DFT results

Within r2SCAN, CrCs2Se2 [Immm] is found to have a largest atomic moment of 3.53 μB, a magnetisation of 0.00 T and a lead of parallel spins over the best other order of -1 meV per magnetic atom.

Within r2SCAN, Fe4KRbS6 [Amm2] is found to have a largest atomic moment of 3.08 μB, a magnetisation of 0.00 T and a lead of parallel spins over the best other order of -636 meV per magnetic atom.

Within r2SCAN+rVV10, TiBr2 [P-3m1] is found to have a largest atomic moment of 1.50 μB and a magnetisation of 0.00 T.

CoRh2Zn [Fm-3m] was studied in r2SCAN, where its largest atomic moment equals 2.44 μB, its magnetisation equals 0.85 T and its size of the spin polarisation at Fermi level equals 81 %.

Co3As2O8 [R-3m] was studied in r2SCAN+rVV10, where its largest atomic moment equals 2.56 μB, its magnetisation equals 0.00 T and its lead of parallel spins over the best other order equals -12 meV per magnetic atom.

Within PBE, ZrCo5 [P6/mmm] is found to have a largest atomic moment of 1.54 μB, a magnetisation of 0.97 T, a size of the spin polarisation at Fermi level of 73 % and a lead of parallel spins over the best other order of 58 meV per magnetic atom.

VFeMnO5 [C2/c] was studied in r2SCAN, where its largest atomic moment equals 3.99 μB, its magnetisation equals 0.00 T and its lead of parallel spins over the best other order equals -124 meV per magnetic atom.

Th3PaO8 [Cmmm] was studied in r2SCANh, where its largest atomic moment equals 0.78 μB and its magnetisation equals 0.00 T.

Within r2SCAN+U, CrDy2SbO7 [Imma] (remark: 4f moments left out; the magnetic order is undecided) is found to have a largest atomic moment of 2.48 μB, a magnetisation of 0.27 T and a lead of parallel spins over the best other order of 0.0 meV per magnetic atom.

Within r2SCAN, MnYAs [P4/nmm] is found to have a largest atomic moment of 3.67 μB, a magnetisation of 0.66 T, a size of the spin polarisation at Fermi level of 21 % and a lead of parallel spins over the best other order of 7.7 meV per magnetic atom.

Within r2SCAN+U, VP2O7 [P21] (remark: the magnetic order is undecided) is found to have a largest atomic moment of 0.82 μB, a magnetisation of 0.09 T and a lead of parallel spins over the best other order of 0.0 meV per magnetic atom.

Cr2MgKF9 [P3m1] was studied in r2SCAN+U, where its largest atomic moment equals 2.40 μB, its magnetisation equals 0.00 T and its lead of parallel spins over the best other order equals -22 meV per magnetic atom.

NbNiO4 [P2/c] was studied in r2SCAN+U, where its largest atomic moment equals 1.07 μB, its magnetisation equals 0.19 T and its lead of parallel spins over the best other order equals 3 meV per magnetic atom.

MnSe [Cc] was studied in r2SCAN, where its largest atomic moment equals 4.25 μB, its magnetisation equals 0.38 T and its lead of parallel spins over the best other order equals -231 meV per magnetic atom.

PdCrCl6 [C2] was studied in r2SCAN+U+rVV10 (remark: the magnetic order is undecided), where its largest atomic moment equals 2.69 μB, its magnetisation equals 0.13 T and its lead of parallel spins over the best other order equals -18 meV per magnetic atom.

CoK2O3 [Cmcm] was studied in r2SCAN+U+rVV10, where its largest atomic moment equals 2.84 μB, its magnetisation equals 0.00 T and its lead of parallel spins over the best other order equals -332.2 meV per magnetic atom.